First-principles data

CaPtAuIn in R3m by AM05 → formation energy -0.58 eV per atom
TaNb2Si3C6 in P3m1 by PBEsol → formation energy 0.05 eV per atom
Pd$_5$In in P$\bar{6}$2m by vdW-DF3-opt1 → formation energy -0.31 eV per atom
Al$_2$B$_2$P$_3$Sb in R3m by PET-MAD-S 1.6 (machine-learned potential) → formation energy -0.24 eV per atom